Within HSE06 on r2SCAN+rVV10 geometries, polar orthorhombic ZrO2 (space group Pca2_1) with 3.12% of the cations replaced by Zn and 3.12% by Mo (no applied stress, one quasirandom Zr30ZnMoO64 supercell, lowest-energy route found for polarity inversion of 32 f.u., path unconstrained) is found to have a calculated band gap Eg (at the transition state) of 3.72 eV.

Within GGA-PBEsol, tetragonal (P42/nmc) ZrO2:N,Cl with anion-site concentrations of 3.12% N and 3.12% Cl (Zr32O60N2Cl2 cell at its equilibrium lattice parameters) (remark: not checked against measurements; the tetragonal cell is distorted, and is tetragonal only on average) is found to have a calculated band gap Eg (counting any defect levels) of 3.50 eV.

Within r2SCAN+rVV10, perovskite-type BaTiO3 incorporating 1 Sc on the Ti sublattice and 1 H in the interstices per 8 formula units (stress-free P1 structure, lowest-energy arrangement identified) (remark: not checked against measurements) is found to have a calculated band gap Eg of 2.69 eV.

Sr/Ta co-doped tetragonal HfO2 (P42/nmc) with 3.12% Sr and 6.25% Ta on the cation sites (fully relaxed, single Hf29Ta2SrO64 SQS) was studied in HSE06 on r2SCAN+rVV10 geometries (remark: not checked against measurements; the tetragonal cell is distorted, and is tetragonal only on average), where its calculated band gap Eg (counting any defect levels) equals 5.43 eV.

HfO2 (Pca2₁) doped with Ce at 12.5% of the cation sublattice (coherent with the (111) plane of the polar phase at 0% biaxial strain, in its own most stable orientation, one SQS supercell (Hf28Ce4O64)) was studied in GGA-PBEsol (remark: not checked against measurements), where its calculated band gap Eg (counting any defect levels) equals 2.01 eV.

antipolar orthorhombic (Pbca) HfO2 doped with 6.25 cat.% Er, charge-compensated by oxygen vacancies on 1.56% of the O sites (coherent with the (111) plane of the polar phase at -2% biaxial strain, in its own most stable orientation, one SQS supercell (Hf30Er2O63)) was studied in HSE06 on r2SCAN+rVV10 geometries (remark: not checked against measurements; 4f levels left out), where its calculated band gap Eg (counting any defect levels) equals 5.46 eV.

1L CdCl2 on 1L HfSe2 with parallel alignment and AbC-AbC stacking order (atomic planes listed from the bottom, A/B/C for anions, layers strained to share one in-plane unit cell) was studied in HSE06 on r2SCAN+rVV10 geometries (remark: not checked against measurements), where its calculated band gap Eg equals 1.36 eV.

zinc-blende Al0.67Sc0.33N co-doped with 8.33% Ti on the cation sublattice and 8.33% C on the anion sublattice (fully relaxed, single Al28Sc16Ti4C4N44 SQS) was studied in HSE06 on r2SCAN+rVV10 geometries (remark: this method missed its lab check), where its calculated band gap Eg (counting any defect levels) equals 2.76 eV.

Within HSE, cation–anion co-doped tetragonal ZrO2 (P42/nmc) with Y on 3.12% of cation sites and H on 1.56% of anion sites (fully relaxed, single Zr31YO63H SQS) (remark: not checked against measurements) is found to have a calculated band gap Eg (counting any defect levels) of 5.50 eV.